DFT results

r²SCAN with a full core hole gives an O atom (of a hydroxyl; neighbours In at 2.12 Å (which has 5 O), In at 2.40 Å (5 O); H at 0.979 Å; 0.98 Å from the defect) at interstitial H (charge +1; as a hydroxyl; nearest metals In at 2.6 Å, In at 2.6 Å, In at 3.0 Å, Ga at 3.0 Å and Zn at 3.3 Å) in InGaZnO₄ (amorphous, low density, 4.75 g/cm³) (smeared by 1 eV, energy axis anchored to the peak position measured for ZnO) (remark: not checked against measurements; a learned potential made the glass) an O K-edge absorption cross section at the 1st of 2 peaks of 1.25 Mb and an O K-edge XAS peak cross-section (peak 2 of 2) of 0.93 Mb.